DFT results

r²SCAN + a Boltzmann size-effect model run on CaAg2 in Imma, monocrystalline with (100) top facet, current flow in the plane of that facet and normal to [010], zero surface specularity (remark: not checked against measurements; its bulk resistivity comes from a calculation that missed its lab check) finished: square-wire resistivity at 295 K (5 nm wide) = 37.7 μΩ cm, square-wire resistivity at 295 K (10 nm wide) = 23.1 μΩ cm, square-wire resistivity at 295 K (20 nm wide) = 15.5 μΩ cm
r²SCAN + a Boltzmann size-effect model run on CaNiIn4 in Cmcm, (001) top surface, current in that plane and perpendicular to [100], single crystal with fully diffuse surfaces (remark: not checked against measurements; its bulk resistivity comes from a calculation that missed its lab check) finished: square-wire resistivity at 295 K (5 nm wide) = 55.9 μΩ cm, square-wire resistivity at 295 K (10 nm wide) = 39.3 μΩ cm, square-wire resistivity at 295 K (20 nm wide) = 30.4 μΩ cm
RPBE + a Boltzmann size-effect model run on Lu2Au2In in P4/mbm, monocrystalline with (001) top facet, current flow in the plane of that facet and normal to [100], zero surface specularity (remark: not checked against measurements; its bulk resistivity comes from a calculation that missed its lab check; the phonons aren't converged; the lattice has imaginary phonons at 295 K in one or more functionals) finished: square-wire resistivity at 295 K (5 nm wide) = 89.4 μΩ cm, square-wire resistivity at 295 K (10 nm wide) = 71.9 μΩ cm, square-wire resistivity at 295 K (20 nm wide) = 63.2 μΩ cm
r²SCAN + a Boltzmann size-effect model run on ScPtGa in Pnma, (110) top surface, current in that plane and perpendicular to [001], single crystal with fully diffuse surfaces (remark: not checked against measurements; its bulk resistivity comes from a calculation that missed its lab check) finished: square-wire resistivity at 295 K (5 nm wide) = 43.9 μΩ cm, square-wire resistivity at 295 K (10 nm wide) = 33.5 μΩ cm, square-wire resistivity at 295 K (20 nm wide) = 28.4 μΩ cm
r²SCAN + a Boltzmann size-effect model run on HfAu3 in Pmmn, (110) surface on top, current in-plane and orthogonal to [001], single-crystal, purely diffuse surfaces, a the shorter of the a and b axes (remark: not checked against measurements; its bulk resistivity comes from a calculation that missed its lab check) finished: square-wire resistivity at 295 K (5 nm wide) = 33.9 μΩ cm, square-wire resistivity at 295 K (10 nm wide) = 25.4 μΩ cm, square-wire resistivity at 295 K (20 nm wide) = 21.2 μΩ cm
r²SCAN + a Boltzmann size-effect model run on MoCo2B4 in Immm, (110) top surface, current in that plane and perpendicular to [1-10], single crystal with fully diffuse surfaces (remark: not checked against measurements; its bulk resistivity comes from a calculation that missed its lab check) finished: square-wire resistivity at 295 K (5 nm wide) = 65.5 μΩ cm, square-wire resistivity at 295 K (10 nm wide) = 40.5 μΩ cm, square-wire resistivity at 295 K (20 nm wide) = 27.7 μΩ cm